Computed values

Calculations on the reaction TiCpCl2* + AlH(CH3)2Cl* → Ti(CH3)CpCl2* + AlH(CH3)Cl* on Al-terminated Al3Ti(110) with optB88-vdW//rev-vdW-DF2 (remark: the same calculation in rev-vdW-DF2 missed its lab check; a much lower path may exist) yield an activation barrier from the separately adsorbed reactants of 1.81 eV.
With r2SCAN, we obtain for amorphous indium gallium zinc oxide (In:Ga:Zn = 1:3:6 in atomic ratio) with interstitial hydrogen (realization no. 5 of the 154-atom cell) (remark: a learned potential made the glass; not checked against measurements) a mean energy over all O sites, relative to the most stable form found (charge +1) of 0.78 eV and a standard deviation of the energy over all O sites (charge +1) of 0.36 eV.
Calculations on gaseous Ta(OEt)2⁺ (singlet, cation of: diethoxotantalum) with ωB97X-D3(BJ) (remark: a ground state's spin is unsure) yield a Hirshfeld charge on the Ta atom of 0.85 e and a Hirshfeld charge on each ethoxo ligand of 0.08 e.
With r2SCAN, we obtain for P replacing Sc at the coincidence heterointerface of Al3Sc(111) and the N-terminated (0001) face of WC-prototype TaN (Γ = 1/0.87 atoms/nm², 1:4 interface supercell, twisted by 0°, TaN lattice strained -1.6% and -1.6%) (remark: not checked against measurements; an idealized interface, with no sites tried inside the TaN; the conductor would break within itself first; the fracture surfaces are metastable) a free-surface segregation energy from a substitutional site in bulk Al3Sc (negative if bound) (solute on the Al3Sc fracture surface) of -1.15 eV.
With rev-vdW-DF2, we obtain for the elementary step AlH2(CH2CHCH2)* → AlH2* + CH2CHCH2* on RhAl(110) with mixed Al/Rh termination a Al-C distance in the transition state (breaking bond) of 2.90 Å, a magnitude of the transition state's imaginary frequency (rigid slab) of 109 cm-1, a net Bader charge on the adsorbate in the transition state of 0.16 e and a zero-point correction to the forward barrier of -0.01 eV.
With B3LYP-D4/C-PCM with no outer waters, we obtain for [GaF5]2- (solvent: water) (trigonal bipyramidal, S = 0) a shortest bond length from Ga to F of 1.863 Å and a longest bond length from Ga to F of 1.905 Å.
With r2SCAN, we obtain for InAs (F-43m) with Mg on 3.7% of the In sites (6.6×10²⁰ cm⁻³) (periodic array of neutral dopants, at the undoped r2SCAN+rVV10 lattice, no spin-orbit coupling) (remark: not checked against measurements) a Fermi level below the valence band edge (undoped host with as many holes in rigid bands) of 0.203 eV and a density of states at the Fermi level (undoped host with as many holes in rigid bands) of 5e+21 per eV per cm³.
Calculations on an F atom (bonded to Si) of intact adsorbed SiF4 on amorphous Al2O3 with 7.2 F per nm² (coverage 0.90 per nm²) with r²SCAN ΔSCF on r²SCAN+rVV10 geometries (remark: its lab check passed, but had no case like this; one small patch, and a learned potential made the glass; the surface is metastable, as it has a lower form; at best metastable, as a reacted form is lower; a bond of the surface opens) yield a core-level F 1s binding energy (from the vacuum level of the adsorbate-free surface, calibrated to one measured line) of 693.32 eV.
Calculations on a Ga atom (bonded to 4 O; 3.63 Å from the defect) at interstitial H (charge -1; as H on metal; nearest metals Zn at 1.7 Å, Ga at 1.7 Å, Ga at 3.1 Å, In at 3.4 Å and In at 3.4 Å) in amorphous InGaZnO4 with r2SCAN (remark: not checked against measurements; a learned potential made the glass; usually not the lowest form at this charge; includes a lasting rearrangement of the glass; without the cell's charged background, about 0.2 eV higher per unit of positive charge; with the core hole its sign may differ) yield an initial-state Ga 1s binding-energy shift (relative to its element's mean in the defect-free film) of 0.22 eV and an initial-state Ga 1s binding-energy shift (relative to the same atom without the defect) of 0.02 eV.
Calculations on vacancy-compensated Dy-doped Pca2₁ HfO2, Dy on 6.25% of cation sites and vacancies on 1.56% of O sites (fully relaxed, one Hf30Dy2O63 SQS, uniform switching through the tetragonal P4_2/nmc structure) with HSE06 on r²SCAN+rVV10 geometries (remark: the tetragonal structure is distorted; 4f levels left out) yield a calculated band gap (at the transition state) of 5.47 eV.
Calculations on Sc-O bond breaking by HF(aq) in Sc2O3 modeled as a Sc(OH)2(H2O)-OSc(OH)2(H2O) cluster (with 3 more explicit water molecules and 1 mol dm⁻³ etchant, entering group attaches to the metal first, not the most favourable route found) with r²SCAN-D4/SMD//B3LYP-D4 (remark: this method missed its lab check; the metal has fewer neighbors than in many solids, so may react far more easily than its film; the metal may hold too few waters; ωB97M-V's barriers on metals are below measured ones; forms with a further bridge, which can be much lower, were left out) yield a Gibbs energy barrier at 25 °C (largest rise from the reactants or any minimum reached first) of 47.6 kJ/mol.
Calculations on an O atom (bonded to 1 In, 1 Ga and 1 Zn; 3.66 Å from the defect) at interstitial H (charge +1; as a hydroxyl; nearest metals Zn at 2.4 Å, Ga at 2.4 Å, In at 2.4 Å, Ga at 2.8 Å and In at 2.8 Å) in amorphous phase of In-Ga-Zn-O with 1:2:1 cation stoichiometry with LAK on r²SCAN geometries (remark: such values missed their lab check; a learned potential made the glass) yield a quadrupole coupling C_Q of ¹⁷O of 3.65 MHz.
With harmonic transition-state theory on optB88-vdW//rev-vdW-DF2, we obtain for the reaction Mo((CH3)3CN)2(N(CH3)2)(NH)* → Mo((CH3)3CN)2(N(CH3)2)N* + H* on Mo/N-terminated β-Mo2N(001) (remark: the same calculation in rev-vdW-DF2 missed its lab check on barriers; the program warned about an electronic state) a log10 of the forward rate constant in s⁻¹ (200 °C) of 1.2, a log10 of the forward rate constant in s⁻¹ (300 °C) of 3.3, a log10 of the forward rate constant in s⁻¹ (400 °C) of 4.7 and a log10 of the backward rate constant in s⁻¹ (300 °C, per site at unit coverages) of 3.1.
With r²SCAN+rVV10, we obtain for the reaction O-[C3H9Si]* + MoOCl4 → O-MoCl4(O[C3H9Si])* at a full inhibitor layer of (dimethylamino)trimethylsilane (bound by SiMe3(NMe2) + H* → SiC3H9* + C2H7N; 2.8 per nm²) on amorphous SiO2 surface bearing 4.1 OH groups per nm² (surface cell area 1.45 nm²) (remark: one patch of a glass that a learned potential made; the slab has a lower form) a Bader charge of the reacting Si atom at the transition state of 2.95 e and a Bader charge of the reacting Mo atom at the transition state of 2.48 e.
Calculations on a surface O atom (bonded to 4 Hf; 2.2 Å below the surface's top heavy atom) of bare a-HfO2 with HSE06 ΔSCF on r²SCAN+rVV10 geometries (remark: its lab check passed, but had no case like this; one small patch, and a learned potential made the glass) yield a core-level O 1s binding energy (from the vacuum level, calibrated to one measured line) of 536.10 eV and a core-level O 1s binding-energy shift (relative to the substrate's own line) of 0.48 eV.
With HSE06, we obtain for B_{P} in In4AsP3 in P-43m, cubic (chemically ordered alloy) a zero phonon line (electron capture at charge -1) of 0.62 eV, a relaxation energy (electron capture at charge -1) of 0.26 eV, a mean phonon energy (electron capture at charge -1) of 20 meV, a lower bound on the Huang Rhys factor (electron capture at charge -1) of 12.8, a classical barrier to nonradiative capture (electron capture at charge -1) of 0.13 eV and an emission peak if radiative (electron capture at charge -1) of 0.36 eV.